First-principles data

According to optB88-vdW//rev-vdW-DF2, detachment of the CCHCHCHCH ring from Ir(cyclo[CCHCHCHCH])(CO)2* on Ir(111), with the ring and Ir(CO)2 both remaining adsorbed (remark: the same calculation in rev-vdW-DF2 missed its lab check) has an intrinsic activation energy of the surface step, from the adsorbed reactant of 0.74 eV.

At the optB88-vdW//rev-vdW-DF2 level, the reaction CCH2CH2CO* → CCHCH2CO* + H* on Ru(0001) (remark: the same calculation in rev-vdW-DF2 missed its lab check) shows an intrinsic activation energy of the surface step, from the adsorbed reactant of 0.60 eV.

According to r2SCAN+rVV10//rev-vdW-DF2, the elementary step SiH3SiH* → SiH3* + SiH* on Ni-terminated δ-phase Ni2Si(100) (b < a < c setting) (remark: the same calculation in rev-vdW-DF2 missed its lab check) has an intrinsic activation energy of the surface step, from the adsorbed reactant of 0.32 eV.

At the rev-vdW-DF2 level, the surface reaction CH3C(O)O_ads → CH2C(O)O_ads + H_ads on single-crystal Mo(110) (remark: this method missed its lab check) shows an intrinsic activation energy of the surface step, from the adsorbed reactant of 0.67 eV.

According to optB88-vdW//rev-vdW-DF2, the splitting of surface-bound Si2H6 into surface-bound SiH3SiH2 and one hydrogen adatom on the molybdenum/silicon-terminated (110) face of tetragonal MoSi2 (remark: the same calculation in rev-vdW-DF2 missed its lab check; an adsorbate has partly split; it probably has a faster way to split) has an intrinsic activation energy of the surface step, from the adsorbed reactant of 0.78 eV.

According to optB88-vdW//rev-vdW-DF2, the reaction AlH(CH3)I(a) → Al(CH3)I(a) + H(a) on Al-terminated γ-TiAl(110) (remark: the same calculation in rev-vdW-DF2 missed its lab check; the saddle has no imaginary mode on a rigid slab; the saddle is mainly another motion than the bond's breaking) has an intrinsic activation energy of the surface step, from the adsorbed reactant of 0.06 eV and a saddle-point energy with respect to the gaseous reactant of -1.82 eV.

According to rev-vdW-DF2, the reaction C2* → 2 C* on Rh(211) (remark: this method missed its lab check) has an intrinsic activation energy of the surface step, from the adsorbed reactant of 1.45 eV.

At the optB88-vdW//rev-vdW-DF2 level, scission of surface-bound CH3N(CH3)CH2CN(CH3)CH3 into surface-bound CH3N(CH3)CH2C and N(CH3)2 on the Al/Ni termination of NiAl(110) (remark: the same calculation in rev-vdW-DF2 missed its lab check) shows an intrinsic activation energy of the surface step, from the adsorbed reactant of 0.62 eV.